DFT results

According to PBE, the (100) surface plane of Bi2O2Se (bismuth oxyselenide) (I4/mmm) (thickness t = 3.9 Å) has a computed direct gap Eg,dir of 1.500 eV.

At the r2SCAN level, ordered Sc0.6In0.2Al0.2N (Imm2) shows a computed direct gap Eg,dir of 1.455 eV.